Task: estimate the PBEsol result for PbSi2C2Sn [Cm].
Answer: average bond length from Pb to its 5 closest atoms 3.094 Å